Calculated properties

r2SCAN shifted to the HSE06 gap gives monoclinic P5Y [P2_1/m] a refractive index along the c axis at 589 nm of 3.46, a n (E ∥ b, λ = 589 nm) of 3.76 and a refractive index along a* (λ = 589 nm) of 3.88.

r2SCAN+rVV10 shifted to the HSE06 gap predicts that AgAlTe2 [Pmn21] has a refractive index na at 589 nm of 3.07, a n (E ∥ b, λ = 589 nm) of 3.50 and a refractive index along the c axis at 589 nm of 3.50.

r2SCAN shifted to the HSE06 gap predicts that monoclinic Cs2F10H4Pd [P2_1/c] has a RI at 589 nm (7° from the c axis) of 1.51, a n (E ∥ b, λ = 589 nm) of 1.53 and an index of refraction at 589 nm approximately perpendicular to the bc-plane of 1.56.

r2SCAN shifted to the HSE06 gap gives triclinic F12K6Rh [P-1] a refractive index for 589 nm light polarised at an angle of 36° to the a-axis of 1.45, a RI at 589 nm (36° from the c axis) of 1.54 and a real part of the refractive index at 589 nm with the electric field 33° off the b axis of 1.65.

r2SCAN+rVV10 shifted to the HSE06 gap predicts that triclinic C11H14BrNO2 [P-1] has a real part of the refractive index at 589 nm with the electric field 54° off the b axis of 1.56, a RI at 589 nm (38° from the c axis) of 1.83 and a refractive index for 589 nm light polarised at an angle of 42° to the a-axis of 1.89.

r2SCAN+rVV10 shifted to the HSE06 gap predicts that C28H16N10NiS4 [I-4] has an ordinary refractive index at 589 nm of 2.39 and a refractive index along the c axis at 589 nm of 2.23.

r2SCAN+U shifted to the HSE06 gap gives trigonal Mg2Mn2O9Ta2 [P-3c1] an ordinary refractive index at 589 nm of 2.06 and a refractive index along the c axis at 589 nm of 2.00.

r2SCAN+rVV10 shifted to the HSE06 gap gives monoclinic ErK2PrS4 [P2/m] a n(589 nm, E ⊥ ab) of 2.18, a n (E ∥ b, λ = 589 nm) of 2.32 and a refractive index na at 589 nm of 2.33.

r2SCAN shifted to the HSE06 gap gives tetragonal BeH2O2 [P4_12_12] an ordinary refractive index at 589 nm of 1.57 and a refractive index along the c axis at 589 nm of 1.56. As measured, BeH2O2 (behoite (β), P212121) has a refractive index of 1.544 (mean or single listed index).

r2SCAN shifted to the HSE06 gap predicts that orthorhombic NaP [P2_12_12_1] has a refractive index na at 589 nm of 3.47, a n (E ∥ b, λ = 589 nm) of 3.12 and a refractive index along the c axis at 589 nm of 2.91.

r2SCAN shifted to the HSE06 gap predicts that trigonal Ag2HfS6Sc2 [P-31m] has an ordinary refractive index at 589 nm of 3.22 and a refractive index along the c axis at 589 nm of 3.28.

r2SCAN+rVV10 shifted to the HSE06 gap gives orthorhombic Cs2NaP2Sc [Ibam] a refractive index na at 589 nm of 2.60, a n (E ∥ b, λ = 589 nm) of 2.65 and a refractive index along the c axis at 589 nm of 3.00.